Q: What does r2SCAN on r2SCAN+rVV10 geometries give for a C atom (bonded to 3 H and N; one of 8 alike) of intact adsorbed Zr(NMe2)4 on bare non-crystalline InGaZnO4 (adsorbed at an areal density of 0.86/nm²) (remark: one small patch, and a learned potential made the glass; partly dissociated, with a bond stretched by over 18%)?
A: The ground-state QTAIM charge of C is 0.44 e, the Bader charge on core-ionised C, counting the hole's positive charge is -0.77 e, the Bader electrons gained by the adsorbate upon core-hole creation (overestimates the charge transfer) is 0.18 and the spread of initial-state C 1s binding-energy shifts over like sites (maximum minus minimum) is 0.66 eV.